At the rMS-RPBEl level, A15 Mo$_3$Si (+3% (001) biaxial strain) shows a reflectance at 589 nm of 59.91 %, a refractive index at 589 nm of 4.450, an extinction coefficient at 589 nm of 3.834, a refractive index at 193 nm of 1.657 and an extinction coefficient at 193 nm of 2.817. According to r2SCAN+D3(BJ), IrTeF (P3m1) has a formation energy of -0.7 eV per atom. At the OFR2 level, V$_4$Pd$_5$Pt$_3$ (#5) (+3% (001) biaxial strain) shows a density of states within about 0.4 eV of the Fermi level of 0.833 states/eV per atom. At the LAK level, C15 ZrCr$_2$ (-1.5% (111) biaxial strain) shows a calculated band gap of 0.0 eV. At the r2SCAN+D3(BJ)-ATM level, Ta$_3$TiO$_8$ (#121) shows a density of states within about 0.4 eV of the Fermi level of 0.359 states/eV per atom, a spin polarisation near the Fermi level of 95.80 % and a largest spin moment on one atom of 1.139 μB. According to G0W0+BSE, Te2SeSO8 (Cm) (-0.5% uniaxial strain along [010]) has a binding energy of the lowest direct exciton of 0.515 eV, an energy of the lowest bright exciton of 4.419 eV and a refractive index at 589 nm with excitons of 2.210. According to PBEsol, tetragonal SmB5C (P4mm) (+1% (001) biaxial strain) has a net magnetic moment of 0.8 μB per atom. According to PBEsol, LiO$_2$Cl (#63) has a density of 2.230 g/cm³, a mean distance to the nearest neighbour of 1.680 Å, a lattice constant a of 5.177 Å, a lattice constant b of 7.041 Å, a lattice constant c of 6.079 Å and a mean distance from the Li site to its 8 nearest neighbours of 2.533 Å.